[r2SCAN meta-GGA] SrMg4Pd (Pmma): unscreened plasma energy of free electrons = 4.78 eV, least unscreened plasma energy over polarisations = 3.93 eV, lowest plasmon = 9.49 eV, plasmonic quality −ε1/ε2 at 633 nm = 0.81, sunlight absorbed by an opaque piece = 25 %, daylight through a 10 nm film = 33 %
[r2SCAN meta-GGA] CuRhMgSr (R3m): unscreened plasma energy of free electrons = 4.45 eV, least unscreened plasma energy over polarisations = 3.30 eV, lowest plasmon = 6.29 eV, plasmonic quality −ε1/ε2 at 633 nm = 0.18, sunlight absorbed by an opaque piece = 43 %, daylight through a 10 nm film = 35 %
[r2SCAN meta-GGA] ZrZn11 (I41/amd): unscreened plasma energy of free electrons = 3.59 eV, least unscreened plasma energy over polarisations = 3.39 eV, lowest plasmon = 13.02 eV, sunlight absorbed by an opaque piece = 37 %, daylight through a 10 nm film = 10 %, width of hyperbolic range = 0.00 eV
[r2SCAN meta-GGA] Pd6GaGe (I-42m): unscreened plasma energy of free electrons = 3.83 eV, least unscreened plasma energy over polarisations = 3.04 eV, plasmonic quality −ε1/ε2 at 633 nm = 0.18, sunlight absorbed by an opaque piece = 39 %, daylight through a 10 nm film = 20 %, width of hyperbolic range = 0.00 eV
[r2SCAN meta-GGA] Sn₅Sr₃ (Cmcm): unscreened plasma energy of free electrons = 2.70 eV, least unscreened plasma energy over polarisations = 2.27 eV, lowest plasmon = 12.08 eV, sunlight absorbed by an opaque piece = 46 %, daylight through a 10 nm film = 19 %, width of hyperbolic range = 0.00 eV
[r2SCAN meta-GGA] Cu₂Sr₃P₄ (C2/m): unscreened plasma energy of free electrons = 1.86 eV, least unscreened plasma energy over polarisations = 0.76 eV, lowest plasmon = 13.82 eV, sunlight absorbed by an opaque piece = 59 %, daylight through a 10 nm film = 41 %, width of hyperbolic range = 0.35 eV
[r2SCAN+rVV10] In₃YTe₄ (R3̄m): unscreened plasma energy of free electrons = 1.76 eV, least unscreened plasma energy over polarisations = 1.00 eV, lowest plasmon = 14.03 eV, sunlight absorbed by an opaque piece = 58 %, daylight through a 10 nm film = 31 %, width of hyperbolic range = 0.00 eV
[r2SCAN meta-GGA] In₂ZrMg (I4/mmm): unscreened plasma energy of free electrons = 4.08 eV, least unscreened plasma energy over polarisations = 2.77 eV, lowest plasmon = 12.87 eV, sunlight absorbed by an opaque piece = 45 %, daylight through a 10 nm film = 22 %, width of hyperbolic range = 0.00 eV
[r2SCAN meta-GGA] RhLa₂Ge (Amm2): unscreened plasma energy of free electrons = 3.11 eV, least unscreened plasma energy over polarisations = 2.15 eV, lowest plasmon = 12.60 eV, sunlight absorbed by an opaque piece = 45 %, daylight through a 10 nm film = 24 %, width of hyperbolic range = 0.00 eV
[r2SCAN meta-GGA] Al₂Sc₄Y (R3̄m): unscreened plasma energy of free electrons = 1.86 eV, least unscreened plasma energy over polarisations = 1.45 eV, lowest plasmon = 13.52 eV, sunlight absorbed by an opaque piece = 45 %, daylight through a 10 nm film = 23 %, width of hyperbolic range = 0.00 eV
[r2SCAN meta-GGA] CaPd4ZnGa2 (R-3m): unscreened plasma energy of free electrons = 5.71 eV, least unscreened plasma energy over polarisations = 4.54 eV, lowest plasmon = 12.29 eV, plasmonic quality −ε1/ε2 at 633 nm = 0.67, sunlight absorbed by an opaque piece = 31 %, daylight through a 10 nm film = 40 %
[r2SCAN meta-GGA] Hg₃Th (P6₃/mmc): unscreened plasma energy of free electrons = 4.08 eV, least unscreened plasma energy over polarisations = 3.97 eV, lowest plasmon = 12.69 eV, plasmonic quality −ε1/ε2 at 633 nm = 0.76, sunlight absorbed by an opaque piece = 34 %, daylight through a 10 nm film = 34 %